Calculated properties

Within r2SCAN+U, orthorhombic Mn₄LiO₈ (P2₁2₁2₁) is found to have a valence-band separation Ev1 − Ev2 within the VBM spin channel of 0.00 eV.
Within r²SCAN, rhombohedral ZnCuSeS (R3m) is found to have a L* value of 29, an a* coordinate in CIELAB color space of 18, a colour coordinate b* of -12 and a C*ab of 21.
Within HSE, Sr3In(BO3)3 (R-3) is found to have a theoretical direct gap Eg^dir of 5.77 eV and a theoretical energy gap including spin-orbit interaction of 5.63 eV.
Within r²SCAN, orthorhombic PdTaB (Cmcm) is found to have a mean ε2 over 800–2500 nm (interband only, no Drude term) of 26.
Within r²SCAN, TaZnAl2 (I4/mmm) is found to have an elastic shear modulus of 95.9 GPa, a tensile modulus of 235 GPa, a Poisson's ratio of 0.23, a ρ of 7.99 g cm⁻³, a hydrostatic bulk modulus of 142 GPa and a universal elastic anisotropy index of 1.3.
Within r²SCAN, wurtzite-stannite CdCu₂GeS₄ is found to have an electric field gradient (EFG) Vzz at germanium nuclei of 0.38 ×10²¹ V/m², an asymmetry parameter of the electric field gradient at Ge of 0.81, a Ge quadrupolar coupling magnitude of 1.79 MHz and a position of the highest-frequency peak in the germanium NQR spectrum of 0.282 MHz.
monoclinic GaNa₃K₂Br₆ (C2/m) was studied in r2SCAN+rVV10, where its ΔEf equals -1.6 eV per atom.
Within r2SCAN+rVV10, La2AsN (P2/c) is found to have a mh* (18° from a) of 0.43 m₀, an effective mass of holes at 18° to the ab-plane normal of 0.47 m₀ and a hole effective mass along b of 0.79 m₀.
Within r²SCAN, orthorhombic PtPdCuSe₄ (Imma) is found to have a V/N of 20 Å3/atom.
monoclinic SnAlSr₂ (P2₁/m) was studied in r²SCAN, where its theoretical energy gap including spin-orbit interaction equals 0.00 eV.
Within HSE, tetragonal CaKCsI₄ (I4mm) is found to have a theoretical direct gap Eg^dir of 4.82 eV, a theoretical energy gap including spin-orbit interaction of 4.47 eV and a theoretical SOC-corrected minimum direct gap of 4.50 eV.
Within r²SCAN, Sc2Ru5SiB2 (P4/mbm) is found to have a ρ × λ (worst axis) of 18.1 ×10⁻¹⁶ Ω m².